Computed values

h-BN (space group #194), Al–Al defect pair (AlB–AlB), at the measured lattice, charge +1, spin 1/2, about C2 symmetry, nucleus: B with 3 N at 1.41 to 1.43 Å, 1.41 Å from the atom with the most spin / HSE06 (remark: in a test radical the isotropic part was over 25% off the all-electron value) / smallest-magnitude principal value of the ¹¹B hyperfine tensor: -17.0 MHz / intermediate-magnitude principal value of the ¹¹B hyperfine tensor: -25.5 MHz / largest-magnitude principal value of A(¹¹B): -28.6 MHz / core spin-polarisation contribution to the ¹¹B Fermi contact term: 2.00 MHz